Computed values

Q: What does HISS give for a defect pair of a vanadium-on-Si substitution and a Cl-on-C substitution in 4H-SiC (on the quasi-cubic site of C and the quasi-cubic site of Si, net spin 1 μB at charge +3 and 2 μB at charge +2) (remark: such values missed their lab check)?
A: The emission bandwidth at 0 K for electron capture by a center of charge +3 is 0.41 eV.

Task: estimate the r2SCAN result for a vacancy–Li defect pair (V_O–Li_Ga) in monoclinic Ga2O3 (on the Ga site with 6 O neighbours at a mean 2.00 Å and the O site with 3 Ga neighbours at a mean 1.87 Å, net spin 1 μB at charge -1 and 0 μB at charge -2, in a metastable form at charge -1) (remark: one charge is never the lowest (negative U); the host also self-traps holes; such values missed their lab check).
Answer: spectral width of the emission at T = 0 K (h⁺ capture, initial q = -2) 0.46 eV

Q: What does r2SCAN give for a H–W defect pair (H_i–W_Hf) in monoclinic HfO2 (P21/c) (net spin 1 μB at charge -2 and 0 μB at charge -3) (remark: the host also self-traps holes; such values missed their lab check)?
A: The spectral width of the emission at T = 0 K (h⁺ capture, initial q = -3) is 0.47 eV.

Task: estimate the HISS result for a B-on-Si substitution (B_Si) in Si2N2O (Cmc21) (net spin 1 μB at charge 0 and 0 μB at charge -1) (remark: such values missed their lab check).
Answer: emission bandwidth at 0 K for electron capture by a center of charge 0 0.78 eV